DFT results

Crystal, Space group, Functional, Volume per atom [A^3/atom]
monoclinic ordered Al₀.₂₅Ga₀.₇₅N, Cm, PET-MAD-S 1.6 (machine-learned potential), 11.1
monoclinic Ti₂Sn₃S₁₀ (titanium tin sulfide), C2/m, PBE+D3(BJ), 20.9
SnGe, P63mc, GGA-PBEsol, 28.4
orthorhombic Cu₃TaS₂Te₂, Cmm2, LDA, 21.8
monoclinic Cs₃KPb₂O₆ (cesium potassium lead oxide), Pm, GGA-PBEsol, 21.2
tetragonal Sr₄H₄BrCl₃, I4mm, PET-OMat-S (machine-learned potential), 20.6
SnGeSeS, Pm, rVV10, 25.6
cubic InTiF₄ (indium titanium fluoride), P4̄3m, SevenNet-l3i5 (machine-learned potential), 30.7